Simulation summary

We ran DFT (PBE) on AuInSn [P3m1] and found that its atomic volume is 25.1 Å³/atom.